With RPBE-D3(0) on r2SCAN+rVV10 geometries, we obtain for one Si atom on free-standing graphene with a four-atom hole (one C and its three neighbours) (remark: barely checked against measurements) a BE at the most stable site (vs. gas-phase atom, positive if bound) of 3.35 eV and an energy relative to an adatom on the pristine sheet, at its deepest site of -2.92 eV.
Calculations on Se on As's site next to a vacancy of Ga in zinc-blende GaAs (F-43m) (charge -1, spin 1/2, about Cs symmetry, nucleus: As with 4 Ga at 2.45 to 2.47 Å, 4.16 Å from the atom with the most spin, mean of 2 alike) with r2SCAN on HSE06 geometries (remark: probably depends on the cell's size) yield a net unpaired spin inside the atomic Voronoi polyhedron of 0.023 electrons.
Calculations on silver at the aluminum position (Ag_Al) in Al7GaN8 (Cm, #8) (atomically ordered alloy, substitution at the 2a Wyckoff site, 4 neighbouring N atoms, average site–N distance 1.90 Å) with DD-RSH-CAM yield an emission FWHM at room temperature for electron capture in charge state -1 of 0.55 eV.
Calculations on the complex formed by tungsten at the hafnium position and an oxygen monovacancy (W_Hf–V_O) in monoclinic hafnium oxide (O site, CN = 3 (Hf), d_avg = 2.08 Å, M = 3 μB (q = -1), 2 μB (q = -2)) with HSE06 (remark: the spin is unsure; such energies were too low in their lab check) yield a vertical optical transition energy for electron ionization at q = -2 of 1.82 eV.
Calculations on the aqueous oxidation of the Si-Si bond of Si(SiH3)(OH)2-SiH3 (a cluster model of silicon) by H2O2 (4 further explicit waters, etchant at 1 mol/L, multistep oxidation) with LC-ωPBE-D3(BJ)/SMD//B3LYP-D4 (remark: this method missed its lab check; the change with temperature is unreliable) yield a log10 of the Eyring rate constant per bond (s⁻¹) at 80 °C and 1 M etchant of -4.9.
With DD-PBE0 on HSE06 geometries, we obtain for mercury at the silicon position (Hg_Si) in α-quartz silica (P3_221, #154) (charge -1, spin 1/2, about C2 symmetry, nucleus: Hg with 4 O at 1.98 to 2.20 Å, part of the defect and with the most spin) a net unpaired spin inside the atomic Voronoi polyhedron of 0.244 electrons.
Calculations on Ge/Ce co-substituted Pca2₁ ZrO2 (Ge on 3.12% of cation sites, Ce on 3.12% of cation sites) (fully relaxed, one Zr30GeCeO64 special quasirandom structure (SQS), single-domain, x_1 along the long axis and x_3 along P, with P referenced to fluorite) with r2SCAN+rVV10 (remark: not checked against measurements) yield a C44 of 82 GPa, a C55 of 78 GPa and a C66 of 113 GPa.
With rev-vdW-DF2, we obtain for an ordered monolayer of the carboxylic acid C11H5F17O2 (R-COOH → RCOO* + H*, R = 1H,1H,2H,2H-perfluorodecyl, H* on a surface anion) on clean hexagonal La2O3(0001) (surface density 2.99 molecules per nm², 2 in each cell) (remark: this kind of calculation missed its lab check; such changes were mostly too negative; includes a rearrangement of the surface) a change in work function after coating, taken as the vacuum-level step with band bending neglected of -0.04 eV.
With rev-vdW-DF2, we obtain for the reaction Al(C2H5)(EtCp)* → Al(EtCp)* + C2H5* on Al-terminated Ni2Al3(10-11) (remark: this method missed its lab check; an adsorbate's ring lies on the surface, and has nearly left its metal; the barrier may be too low, as DFT didn't follow the whole path; the barrier may be far too high, as the path may not begin at the reactant's lowest pose) an Ea from the adsorbed reactant of 0.57 eV.
With DLPNO-CCSD(T)/CBS//B3LYP-D4 plus ωB97M-V/SMD solvation with no outer waters and a literature proton hydration energy, we obtain for the dissociation of [Y(SO4)(H2O)7]⁺ into [Y(SO4)(OH)(H2O)6] and H⁺ in aqueous solution (ligand, in any protonation state: sulfate) (remark: the same calculation in ωB97M-V/SMD missed its lab check; the method's mean absolute error on like measurements is 4.4 log units) a pK_a at 25 °C of 10.0.
Calculations on an O atom (neighbours Ga at 1.94 Å (which has 5 O), Ga at 2.07 Å (5 O), In at 2.08 Å (5 O), In at 2.36 Å (6 O)) in a-InGaO (In:Ga = 2:1) (pristine structure from quench run 4, 1 eV line broadening, absolute energy scale set by the measured peak of ZnO) with LAK with a full core hole on r2SCAN geometries (remark: not checked against measurements; a learned potential made the glass) yield a cross section at the 1st of 3 maxima in the O K-edge NEXAFS spectrum of 0.95 Mb, an O K-edge absorption cross section at the 2nd of 3 peaks of 0.62 Mb and a maximum cross-section of the 3rd of 3 peaks in the O K-edge absorption spectrum of 0.82 Mb.
Calculations on an intermediate complex in the ligand exchange Ni(CH3)Cl + Al(CH3)3 → Ni(CH3)2 + Al(CH3)2Cl in the gas phase (2S + 1 = 3, old and new bonds coexisting) with PW6B95-D3(BJ)//ωB97X-D3(BJ) (remark: not checked against measurements) yield a 298 K enthalpy referenced to the isolated reactants of -131.3 kJ/mol.
Calculations on a fluorine interstitial (F_i) in dimolybdenum carbide (Mo2C) (Pbcn, #60) (a further low-energy site, F surrounded by 6 Mo and 5 C, offset 1.87 Å from the closest undisplaced Mo position) with r2SCAN (remark: rough, from a coarse k-mesh) yield a V_rel of 7.8 Å3.
With optB86b-vdW on r2SCAN geometries, we obtain for calcium at the titanium position (Ca_Ti) in titanium disilicide (TiSi2) (Fddd, #70) (chemical potentials bounded by the elemental phases or spontaneous vacancy formation, competing compounds not considered) (remark: not checked against measurements) a dissolution energy of Ca from bulk Ca (Ti-rich) of 3.26 eV and a dissolution energy of Ca from bulk Ca (Si-rich) of 1.61 eV.
With HSEsol, we obtain for strontium at the lanthanum position (Sr_La) in rhombohedral perovskite lanthanum aluminate (lowest-energy configuration for each charge state) (remark: rough, as the host's stress is far from linear; the supercell may bias an open shell's anisotropy; not checked against measurements) a minimum principal component of the elastic dipole tensor for q = 0 (positive = expansive) of -3.8 eV, a second-largest principal component of the elastic dipole tensor for charge state 0 (positive if the defect expands the lattice) of 2.2 eV and a P1 in the 0 charge state (elastic dipole principal values ordered P1 ≥ P2 ≥ P3, positive for dilatation of the crystal) of 2.6 eV.
With harmonic transition-state theory on r2SCAN+rVV10//rev-vdW-DF2, we obtain for the surface reaction SiH2Cl2* → SiHCl2* + H* on the (110) face of CsCl-type RuSi with mixed Ru–Si termination and 2.1 preadsorbed C(CH2)3 per nm² (0.97 nm² cell, tmm: trimethylenemethane) (remark: the same calculation in rev-vdW-DF2 missed its lab check on clean surfaces' barriers; the surface itself rearranges; the layer rearranges into a higher form than its reference, and a lower one may exist) a log10 of the backward rate constant in site⁻¹ s⁻¹ at 300 °C and unit coverages of 5.4 and a log10 of the reactive uptake coefficient at 300 °C, excluding site blocking by the layer of 0.0.
With HSE06 on r2SCAN geometries, we obtain for a Ga atom (bonded to 5 O at 1.86 to 2.06 Å) in a-GaZnO (Ga:Zn = 5:1) (defect-free, melt-quenched sample 5) (remark: such values missed their lab check; a learned potential made the glass) a nuclear quadrupole coupling constant C_Q of ⁷¹Ga of -8.4 MHz.
With CCSD(T) with a fixed core hole on r2SCAN+rVV10 geometries, we obtain for a C atom (bonded to 3 H and C; one of 3 alike) of gaseous tert-butanol (tBuOH) (free gas-phase molecule) a shift in C 1s core ionisation energy relative to carbon attached to 4 H in CH4 gas of -0.28 eV.
With PBEsol, we obtain for tin at the (11-23)[1-100] symmetric tilt grain boundary in hcp ruthenium (areal solute density 1/0.83 nm⁻²) (remark: only its sign in r2SCAN was checked against measurements) a free-surface minus interface segregation energy per solute atom (Rice-Wang, negative = embrittling), with the most stable site on either fracture surface of -1.83 eV.
With r2SCAN, we obtain for an O atom (bonded to 2 Ga and 2 Zn at 1.88 to 2.26 Å) in a-GaZnO (Ga:Zn = 1:1) (defect-free, melt-quenched sample 5) (remark: such values missed their lab check; a learned potential made the glass) a ¹⁷O QCC (C_Q) of 4.15 MHz and an asymmetry parameter of the nuclear quadrupole interaction of 0.09.
With HSE06, we obtain for Hf0.75Zr0.25O2:Ti (6.25 cat%) in the monoclinic P21/c phase (zero stress, one Hf23Zr7Ti2O64 special quasirandom structure (SQS)) (remark: not checked against measurements) a calculated band gap Eg (counting any defect levels) of 4.70 eV.
With r2SCAN+rVV10//rev-vdW-DF2, we obtain for the Mo(CO) adsorbate on a Mo/Si-terminated (110) slab of tetragonal MoSi2 (remark: the same calculation in rev-vdW-DF2 missed its lab check; some starts fell apart, so it may be short-lived) a formation energy (reference phases: Mo(s), CH4(g), H2O(g), H2(g)) of 3.01 eV.
Calculations on a Si vacancy with added H near the interface of nitrided SiO2 on 4H-SiC(11-20) (2.2 Å on the 4H-SiC side of interface 1) with TASK (remark: one site in one model; one charge is only metastable; the passivant doesn't stay bonded at the defect; the defect moves or rebonds away from this site; includes a wider rearrangement of the stack; its depth differs with its charge; a broken-symmetry spin state; the same calculation in HSE06 missed its lab check) yield an ε(+1/0) − E_VBM, 4H-SiC of -0.31 eV.
With HSE06, we obtain for the complex formed by nitrogen at the oxygen position and an oxygen monovacancy (N_O–V_O) in rutile germanium dioxide (charge 0, spin 1/2, about C2v symmetry, nucleus: O with 3 Ge at 1.87 to 1.93 Å, 1.87 Å from the atom with the most spin, mean of 4 alike) (remark: this charge is never the stable one) a p-orbital spin population in the atom's PAW sphere of 0.025 electrons.
With r2SCAN, we obtain for the metal atom (of those within 4 Å) whose 1s level changes most at interstitial H (charge +1) in a-InZnO (In:Zn = 5:1) (remark: such values missed their lab check, which had only other elements; a learned potential made the glass; some sites include a lasting rearrangement of the glass) a mean absolute ¹¹⁵In NQCC (C_Q) for the 7 sites with 6 O in the first coordination shell of 137 MHz.
Calculations on the reaction Mn(NMe2)* + Cl* + HNMe2(g) → Mn(NMe2)2* + HCl(g) at a top Mn atom (originally bonded to 5 Cl) on MnCl2(10-14) slab (1.58 nm² surface cell) with HSE06-D3(BJ)//r2SCAN+rVV10 (remark: not checked against measurements) yield a reaction energy of the ligand's uptake of 1.24 eV.
Calculations on the complex formed by substitutional gallium and a nickel interstitial (Ga_Si–Ni_i) in silicon (Si) (charge 0, spin 1/2, about Cs symmetry, nucleus: Si with 1 Ni at 2.31 Å and 4 Si at 2.35 to 2.46 Å, 2.31 Å from the atom with the most spin) with HSE06 (remark: the isotropic part lacks core polarization) yield an isotropic part of the ²⁹Si hyperfine tensor of -12.4 MHz and an anisotropic part b of the silicon-29 hyperfine interaction (where A∥ = a + 2b) of -10.7 MHz.
With r2SCAN+rVV10, we obtain for polar orthorhombic (Pca21) Hf0.5Zr0.5O2 with Tb on 18.8% of the cation sites and compensating vacancies on 4.69% of the O sites (stress-free, one quasi-random Hf13Zr13Tb6O61 cell) (remark: the polar phase is strongly distorted; a more distorted form of the stress-free polar phase is lower) an average transverse effective charge Z*T of Tb of 4.00 e, an average transverse effective charge Z*T of Hf of 5.15 e, an average transverse effective charge Z*T of Zr of 5.24 e and an average transverse effective charge Z*T of O of -2.61 e.
Calculations on germanium telluride (GeTe) (R3m, #160) (polar rhombohedral phase, uniaxial tensile stress along [10-11], lateral stresses relaxed) with r2SCAN yield a bond distance r_Ge–Te (bond with the largest elongation, ε_tensile = 0%) of 3.297 Å, a bond distance r_Ge–Te (bond with the largest elongation, ε_tensile = 1%) of 3.325 Å, a bond distance r_Ge–Te (bond with the largest elongation, ε_tensile = 2.5%) of 3.368 Å, a bond distance r_Ge–Te (bond with the largest elongation, ε_tensile = 5%) of 3.441 Å, a bond distance r_Ge–Te (bond with the largest elongation, ε_tensile = 7.5%) of 3.513 Å and a bond distance r_Ge–Te (bond with the largest elongation, ε_tensile = 10%) of 3.587 Å.
With r2SCAN, we obtain for decohesion at a (110) layer of interstitial hydrogen atoms in indium phosphide (InP) (F-43m, #216) (H sheet, 2.03 per nm² or 1 per 2 primitive cells of the plane, charge-balanced cell, cut between atomic planes 2.09 Å apart, In and P outermost on either side, H still inside the crystal prior to cleavage) a QTAIM atomic charge q(H) of -0.42 e, a minimum H-P distance of 1.453 Å, an atomic magnetic moment of hydrogen of 0.06 μ_B and a dilation normal to the plane of the sheet of 0.12 Å.
With PBEsol on r2SCAN geometries, we obtain for vacancy-mediated migration of germanium in hafnium nitride (HfN) (Fm-3m, #225) (substituting for Hf, as a complex with a vacant Hf site) (remark: not checked against measurements) a solute–vacancy binding energy (positive = attractive) of 0.08 eV.
With ωB97M-V//r2SCAN+rVV10, we obtain for the etch step *Ga + *NH2 + HF(g) + HF(g) → *Ga-F + HF(g) + NH3(g) (HF turning NH2 into NH3, with a second HF as the proton's relay) on GaN(0001), with NH2 on three in four of the top Ga atoms and NH3 on the rest (1.05 nm² cell) (remark: not checked against measurements; a barrierless path may exist; a higher saddle may lie on the way; the polar slab has an unscreened field; the saddle covers only a later part of the step) a reaction barrier with respect to the path's starting point of 1.36 eV and an energy of the transition state relative to the isolated reactants of -0.21 eV.